Compound  Symmetry  System  Theory  Remark  Result  measured
HfSe3  P21/m  -  optB86b-vdW  doubtful: the gap is so narrow that the bands may be crossed or inverted  calculated energy gap 0.09 eV  optical gap 1.02 eV (ZrSe3 type, diffuse reflectance spectroscopy)
InNbHf (110)  I4mm  d_slab = 7.5 Å  PET-OMAD-S (machine-learned potential)  -  surface formation energy 1.77 J/m²  -